Computed values

* LaNiO6I (P312), (11-20) surface plane, 5.2 Å film: PBEsol net magnetization 0.2 μB per atom
* NpO2F2 (R-3m), sheet, 1 layer: rVV10 net magnetization 0.2 μB per atom
* FeCoSn4 (I422), (100) surface plane, 6.3 Å film: HSE06 net magnetization 0.6 μB per atom
* WMo2Cr (F-43m), (110) surface, 8.7 Å film: r2SCAN (remark: doubtful) net magnetization 0.3 μB per atom
* Sc2FeC2 (C2/m), (001) surface plane, 10.8 Å film: PBEsol net magnetization 0.1 μB per atom
* Fe2Co3Pt4 (C2/m), (001) surface plane, 22.5 Å film: r2SCAN net magnetization 1.6 μB per atom
* Pt5Ni (P-62m), (10-10) surface plane, 16.3 Å film: HSE06 (remark: doubtful: the cells may be in different spin or electronic states, so their differences needn't come from the stated change) net magnetization 0.6 μB per atom
* SmSF (P4/nmm), (100) surface plane, 3.9 Å film: HISS net magnetization 1.7 μB per atom